First-principles data

crystal & space group & functional & remark & mixing enthalpy with respect to C2/m Ta5Cu and C2/m Ta5Pd [meV/atom] \\
\hline
PdCuTa10 & P-1, no. 2 & AM05 & doubtful: it includes the strain energy of another functional's geometry & 5.641 \\